First-principles data

trigonal VSiC₂ (space group P3m1, no. 156), neutral Si-site vacancy (v_Si) (site 1 of 2), supercell of 32 atoms by DFT-PBE (remark: doubtful: the average over energy may be far from the value at the Fermi level itself, and can even change the other way) -> N(E) within ~0.4 eV of EF 0.510 states/eV per atom